{"compound": "pristine (001) facet of monoclinic-phase ZrO2", "system": "ordered monolayer of the alcohol C12H26O (R-OH → RO* + H*, R = dodecyl, H* on a surface anion), 3.73 molecules/nm², 1 per cell", "method": "optB88-vdW on rev-vdW-DF2 geometries", "remark": "not checked against measurements; the surface may rebuild to a lower form", "reaction energy per molecule (from the uncoated surface and the gas, negative if favourable) [eV]": -3.31}
{"compound": "adsorbate-free wurtzite-structure ZnO(10-10)", "system": "ordered monolayer of the amine C6H7N (R-NH2 → RNH2*, R = phenyl), 3.98 molecules/nm², 2 per cell", "method": "BEEF-vdW on rev-vdW-DF2 geometries", "remark": "not checked against measurements", "reaction energy per molecule (from the uncoated surface and the gas, negative if favourable) [eV]": -1.25}
{"compound": "hydroxylated α-Al2O3(0001) surface with 15.3 bridging OH groups per nm²", "system": "ordered monolayer of the aminosilane C15H36N2Si (O-H* + R-SiMe2(NMe2) → O-SiMe2R* + HNMe2, R = 11-aminoundecyl), 2.04 molecules/nm², 2 per cell", "method": "r2SCAN+rVV10 on rev-vdW-DF2 geometries", "remark": "not checked against measurements", "reaction energy per molecule (from the uncoated surface and the gas, negative if favourable) [eV]": -1.17}
{"compound": "clean Ir(111) single-crystal surface", "system": "ordered monolayer of the phosphonic acid C7H9O3P (R-PO(OH)2 → RPO3H* + ½ H2, R = benzyl), 3.93 molecules/nm², 2 per cell", "method": "r2SCAN+rVV10 on rev-vdW-DF2 geometries", "remark": "not checked against measurements; a thicker slab probably binds a little more strongly", "reaction energy per molecule (from the uncoated surface and the gas, negative if favourable) [eV]": -1.96}
{"compound": "clean TiN(100) surface", "system": "ordered monolayer of C6H6O (R-OH → RO* + ½ H2, R = phenyl), 3.2 molecules/nm², 2 per cell", "method": "rev-vdW-DF2", "remark": "not checked against measurements; a ring has leant over, and binds through its carbons", "reaction energy per molecule (from the uncoated surface and the gas, negative if favourable) [eV]": -1.80, "reaction energy per area (from the uncoated surface and the gas, negative if favourable) [eV/nm²]": -5.8}
{"compound": "clean Ni(111) single-crystal surface", "system": "ordered monolayer of the carboxylic acid C5H10O2 (R-COOH → RCOO* + ½ H2, R = butyl), 3.85 molecules/nm², 1 per cell", "method": "r2SCAN+rVV10 on rev-vdW-DF2 geometries", "remark": "not checked against measurements", "reaction energy per molecule (from the uncoated surface and the gas, negative if favourable) [eV]": -1.47, "work function of the uncoated surface [eV]": 5.01}
{"compound": "clean rutile TiO2(110)", "system": "ordered monolayer of C6H6O (R-OH → RO* + H*, R = phenyl, H* on a surface anion), 5.23 molecules/nm², 2 per cell", "method": "BEEF-vdW on rev-vdW-DF2 geometries", "remark": "not checked against measurements; sensitive to the slab's thickness; not every molecule is bonded to the surface; protons moved, so the layer isn't quite the equation's product", "reaction energy per molecule (from the uncoated surface and the gas, negative if favourable) [eV]": -0.75}
{"compound": "bare tetragonal SrTiO3(001), TiO2-ended", "system": "ordered monolayer of the sulfonic acid C6H6O3S (R-SO3H → RSO3* + H*, R = phenyl, H* on a surface anion), 3.3 molecules/nm², 1 per cell", "method": "optB88-vdW on rev-vdW-DF2 geometries", "remark": "not checked against measurements", "reaction energy per molecule (from the uncoated surface and the gas, negative if favourable) [eV]": -3.19}